First-principles data

Ba₂IrNiO₆ (Fm3̄m) (+3% biaxial strain parallel to (001), zero out-of-plane strain) was studied in hybrid DFT (HSE06) (remark: doubtful: two programs disagree under PBEsol), where its strain energy E_s equals 20.52 meV per atom and its direction-averaged in-plane stress σ_ip (positive for tension) equals 7.719 GPa.

PdZr (Cmcm) was studied in vdW-DF2, where its density of electronic states g(E) within roughly 0.2 eV on either side of the Fermi level equals 0.804 states/eV per atom and its mean Fermi speed equals 2.773 10⁵ m/s.

Within PBEsol+SOC, RhSiTi (P6₃/mmc) is found to have a formation energy from the elements of -0.92 eV atom⁻¹.

KNaTe (P6̄2m) was studied in DFT (r2SCAN), where its formation energy from the elements equals -1.03 eV atom⁻¹.